Computed values

| Compound | Space group | Functional | Result |
|---|---|---|---|
| V2Rh2C | No. 166 | DFT-r2SCAN | bulk modulus 249 GPa |
| K2MnZr3S8 | No. 160 | r2SCAN+rVV10 | magnetic moment 0.00 μB/atom |
| Sc6As3Se2S | No. 12 | DFT-r2SCAN | mean Bader basin volume (Sc) 11.2 Å³; mean Bader basin volume (As) 29.4 Å³; mean Bader basin volume (Se) 29.2 Å³; mean Bader basin volume (S) 26.9 Å³ |
| KTlTe | No. 62 | r2SCAN+rVV10 | volume 36.9 Å³/atom |